Simulation summary

Al_1 on Pd(100) by transition-state theory on r2SCAN+rVV10 with PBEsol's prefactor (remark: this method missed its lab check on barriers; the slab's magnetism may be an artefact) → adatom hop rate per path along the easy diffusion direction at 25 °C 4.2e-08 s⁻¹, adatom hop rate per path along the easy diffusion direction at 100 °C 0.00050 s⁻¹, adatom hop rate per path along the easy diffusion direction at 250 °C 22 s⁻¹, adatom hop rate per path along the easy diffusion direction at 400 °C 8500 s⁻¹
hydroxylated (001) surface of anatase TiO2 with 4.7 terminal OH groups per nm², O atom (in HO2; bonded to O, and to Ti of the surface; accepting an H bond from O) of the adsorbed product of the step OH* + H2O2 → OOH* + H2O, coverage 0.78 per nm² by HSE06 ΔSCF on r2SCAN+rVV10 geometries (remark: the real surface's full reconstruction is left out; the product may have lower forms; less sure, as electrons probably drifted into a level that the hole pulls down) → binding energy E_b of the oxygen 1s level with respect to the vacuum level of the surface without adsorbates (calibrated to one measured line) 538.08 eV, O 1s chemical shift referenced to the substrate's own O 1s line 2.33 eV
gaseous NiCp(allyl), name: (allyl)(cyclopentadienyl)nickel by binary-encounter-Bethe (BEB) theory on G0W0 levels//ωB97X-D3(BJ) (remark: not checked against measurements) → σ_max (total electron-impact ionization) 24.4 Å², incident electron energy at maximum ionization cross section 80 eV
the transition state of the gas-phase abstraction Cu(iPr-amd) + Cl → Cu(CH3CH(CH3)NC(CH2)NCH(CH3)CH3) + HCl, doublet path; iPr-amd: N,N'-diisopropylacetamidinate by ωB97X-D3(BJ) → absolute frequency of the imaginary mode 1077 cm⁻¹, length of the additional C-Cl bond between the two reactants 2.83 angstrom, C-Cl Mayer bond order (extra bond between the reactants) 0.13, sum of Hirshfeld charges on the atoms of the first reactant 0.19 e, total spin population on the atoms of the first reactant 0.60
ZrCl4 adsorbed on GaN(10-10) with one NH2 on each top Ga and one H on each top N, coverage 1.01 per nm², intact by rev-vdW-DF2//r2SCAN+rVV10 (remark: not checked against measurements) → adsorption energy, defined as E(adsorbate/surface) − E(surface) − E(free adsorbate) -2.00 eV
gaseous SiMe3(iBu), name: isobutyltrimethylsilane by binary-encounter-Bethe (BEB) theory on G0W0 levels//ωB97X-D3(BJ) (remark: this method missed its lab check) → σ_max (total electron-impact ionization) 25.2 Å²
ZrO2 (polar orthorhombic, No. 29) doped with Y and W on 6.25% and 3.12% of the cation sites respectively, stress-free, one quasi-random Zr29Y2WO64 cell, uniform polarization reversal through the tetragonal structure by HSE06 on r2SCAN+rVV10 geometries → calculated VBM–CBM gap (at the transition state) 4.3 eV
tantalum(III) nitride (P-62m), dissolved Os, rich limits set by the pure elements or spontaneous vacancies, ignoring other compounds by optB86b-vdW on r2SCAN geometries (remark: the same calculation in r2SCAN missed its lab check; may not be converged with the cell's size; this route is in doubt) → Ta-rich equilibrium activation enthalpy of diffusion via V_Ta, with its most stable site as the zero of energy 6.19 eV, equilibrium activation energy Q for diffusion via Ta vacancies in the N-rich limit, measured from its lowest-energy site 3.51 eV
reaction 2 MoOCl4(g) + 3 H2(g) → Mo(s) + MoO2Cl2(g) + 6 HCl(g) by RPBE//rev-vdW-DF2 (remark: this method missed its lab check, putting depositions too far uphill) → ΔE_rxn (electronic) 0.62 eV, Δ_rG at 200 °C, p_i = 1 bar for every gas -0.89 eV, Δ_rG at 300 °C, p_i = 1 bar for every gas -1.20 eV, Δ_rG at 400 °C, p_i = 1 bar for every gas -1.51 eV
a shorted capacitor of polar (Pca21) Hf0.5Zr0.5O2 (001) between Mo(110) electrodes, 8 cation planes thick, ordered alloy, bcc Mo strained to fit the film, abrupt single-domain model, polarization counted from cubic fluorite, with Mo in place of all the outermost cations and 1 O added for each outermost cation at its top interface, polarized away from the top interface, at the interface that the polarization points away from by r2SCAN+rVV10 (remark: not checked against measurements; the film became distorted at an interface; the film reconstructed here) → d(outermost film cations–first electrode plane) 2.63 angstrom, buckling of the interfacial electrode plane 0.38 angstrom, total Bader charge in the interface-side half of the electrode slab 7.95 e/nm², ⟨q_Bader⟩ of the film's outermost O atoms -1.04 e, largest outward offset of the film's O from its terminal cation layer 1.35 angstrom
acetic acid adsorbed on GaAs(110), with one OH on each top Ga and one H on each top As, coverage 0.74 per nm², intact by r2SCAN+rVV10 (remark: the surface is metastable, as it has a lower form) → closest H···O hydrogen-bonding contact from adsorbate O-H to the acceptor O 1.55 angstrom, maximum adsorption-induced O–H bond length change 0.052 angstrom, maximum adsorption-induced C–O bond length change -0.027 angstrom, maximum adsorption-induced C–H bond length change 0.006 angstrom
amorphous In-Ga-Zn oxide (In:Ga:Zn = 2:3:1), O atom (bonded to 2 In and 2 Zn; 3.07 Å from the defect) at interstitial H (charge +1; as a hydroxyl; nearest metals Ga at 2.6 Å, Zn at 2.6 Å, In at 2.7 Å, In at 2.7 Å and In at 2.7 Å) by LAK on r2SCAN geometries (remark: such values missed their lab check; a learned potential made the glass; the structure isn't a minimum in HSE06; includes a lasting rearrangement of the glass) → ¹⁷O NMR quadrupolar coupling parameter C_Q 2.80 MHz
reaction Zr(CH3O)(MeCp)2(CH3)* → Zr(CH3O)(MeCp)(CH3)* + (MeCp)* on Si-terminated ZrSi2(021) (axes c < a < b) by rev-vdW-DF2 (remark: the saddle is mainly another motion than the bond's breaking) → zirconium-carbon distance in the activated complex (bond being broken) 2.53 angstrom, imaginary frequency of the transition state (magnitude, rigid slab) 107 cm⁻¹, net charge on the adsorbate at the saddle point (Bader partitioning) -0.41 e, ZPVE correction to the forward barrier height -0.07 eV
wurtzite aluminium nitride, osmium dopant on an aluminum site, net spin 0 μB at charge +1 and 1 μB at charge 0 by DFT-r2SCAN (remark: such barriers missed their lab check, and real ones can be far lower) → E_b (Marcus), electron capture, q = +1 0.73 eV, classical barrier for hole capture at charge state 0 (configuration-coordinate diagram) 1.37 eV, activation barrier for capture of a hole at charge 0, Marcus model 1.29 eV
hydroxylated monoclinic HfO2(-111), with 2.3 terminal OH and 2.3 bridging OH per nm², Cl atom (bonded to In) of intact adsorbed InCl3, coverage 0.76 per nm² by HSE06 ΔSCF on r2SCAN+rVV10 geometries (remark: not checked against measurements) → Cl 2p3/2 binding energy shift relative to Cl bonded to In in gas-phase InCl3 -2.49 eV
bare Ir(111) surface, W atom (bonded to 4 N, and to Ir of the surface) of intact adsorbed W(NtBu)2(NMe2)2, coverage 0.63 per nm² by r2SCAN ΔSCF on r2SCAN+rVV10 geometries (remark: its lab check passed, but had no case like this; its calibration, in a metal, may not carry over; less sure for a transition metal in a compound) → BE(W 4f7/2) relative to the Fermi edge with single-line experimental calibration 32.53 eV
H interstitial at SiO2/polar Al0.25Ga0.75N interfaces, 0.0 Å into the amorphous SiO2 from interface 2, the N face, (000-1), of Al0.25Ga0.75N against SiO2, bonded to 1 O at charge +1, bonded to 1 N at charge -1 by DFT-HSE06 (remark: one site in one model; a metastable level; the H stays a proton, with its electrons on the stack's own atoms; this method missed its lab check) → trap energy E_T − E_V for the 0/-1 transition, with respect to the Al0.25Ga0.75N valence band 3.01 eV, energy from the 0/-1 defect transition level up to the Al0.25Ga0.75N CBM 0.71 eV, defect level (0/-1) above E_V of a-SiO2 3.88 eV, E_CBM(a-SiO2) − ε(0/-1) 3.59 eV
the gas-phase silylation MoOCl3 + SiH2Cl2 → MoO(SiHCl2)Cl2 + HCl by transition-state theory with Eckart tunneling on ωB97M-V//ωB97X-D3(BJ) (remark: not checked against measurements) → log10 rate constant (cm3 molecule-1 s-1, 100 °C, high-P limit) -31.5, log10 rate constant (cm3 molecule-1 s-1, 200 °C, high-P limit) -28.0, log10 rate constant (cm3 molecule-1 s-1, 300 °C, high-P limit) -25.7, log10 rate constant (cm3 molecule-1 s-1, 400 °C, high-P limit) -24.1
bare Ge(001)-2×1 surface, reaction H2O(g) → OH* + H* (dissociative adsorption; OH goes to the Ge atom and H to the Sn atom) at the two atoms of one dimer (bare Ge and bare Sn), 2.56 nm² cell by rev-vdW-DF2//r2SCAN+rVV10 (remark: not checked against measurements) → adsorption energy before reaction (negative if bound) -0.51 eV, overall reaction energy, from the separated reactants to the product -0.52 eV
bilayer of PtSSe (S-Pt-Se from the bottom) in AbC BcA stacking, sites lettered from the bottom, anions in capitals by rev-vdW-DF2 (remark: not checked against measurements; sensitive to the choice of valence shells) → relative stacking energy (AbC AbC taken as zero) 52.17 meV per unit cell, d_int (distance between the layers' facing atomic planes) 3.013 angstrom
Ge dangling bond (backed by two Si and one Ge) with added OH near the interface of SiO2 on relaxed Si0.75Ge0.25(001), 0.9 Å into the Si0.75Ge0.25 from interface 1 by DFT-HSE06 (remark: one site in one model; the site was built around H, so may be tight; a lower structure may be missing; not checked against measurements) → E_bind (>0 = bound) relative to free OH•, charge 0 before and after 3.86 eV, E_bind (> 0 for bound) with respect to free OH•, E_F at VBM(Si0.75Ge0.25) 3.86 eV, passivation energy relative to a free OH radical (positive for binding), mid-gap Fermi level in Si0.75Ge0.25 3.84 eV, OH dissociation energy to the free OH radical, Fermi level at the conduction-band edge of Si0.75Ge0.25 3.34 eV
HF2⁻-induced rupture of the Ge–Ge bond in the model germanium cluster GeH2(OH)-GeH3 in water with NH4⁺ present, 3 further explicit waters, etchant at 1 mol/L, its parts already together, direct path with no adduct by r2SCAN-D4/SMD//B3LYP-D4 (remark: this method missed its lab check; ωB97M-V's barriers for Ge and SiGe are far above those from measured etch rates) → activation free energy at 25 °C (largest rise from the reactants or any earlier minimum) 127.2 kJ/mol, common logarithm of the transition-state theory (TST) rate per bond per second with 1 molar pre-associated etchant at 25 °C -9.5
AlH3(N(CH3)3)* → AlH2(N(CH3)3)* + H* on Rh(111) precovered with 11.9 Al per nm², 1.01 nm² cell by rev-vdW-DF2 (remark: this method missed its lab check on clean surfaces' barriers; the barrier may be too high, as the path starts above the reactants' lowest state; the surface itself rearranges; the layer rearranges into a higher form than its reference, and a lower one may exist; the search may have missed a lower arrangement of the layer) → intrinsic activation energy of the surface step, from the adsorbed reactant 0.60 eV, transition-state energy relative to the gas-phase reactant -1.12 eV, ΔE_TS relative to the clean surface (gas-phase reference for both) 2.86 eV
near-interfacial V_O defect containing 2 added F atoms, a-Al2O3 on a-SiO2, 1.7 Å into the amorphous SiO2 from interface 1 by DFT-HSE06 (remark: one site in one model; includes a wider rearrangement of the stack; not checked against measurements) → passivation reaction energy referenced to F2 molecules, with the Fermi level at mid-gap of amorphous Al2O3 (negative = exothermic) -9.16 eV, energy of the passivation reaction with 2 HF that releases H2 (negative = exothermic), E_F at midgap of amorphous Al2O3 -3.35 eV